Computed values

Calculations on Cd4Zn2Se3STe2 (space group C2) with DFT-HSE06 yield an average volume per atom of 28.3 Å³ per atom.